Computed values

formula & symmetry & case & functional & result \\
\hline
Mo2Co & Fm-3m & at 5 GPa & DFT (PBEsol) & density of electronic states g(E) within roughly 0.2 eV on either side of the Fermi level 1.320 states/eV per atom; mean Fermi speed 3.309 10⁵ m/s \\
GaLuO3 & Imm2 & - & DFT (PBEsol) & mean atomic volume 11.0 A^3/atom \\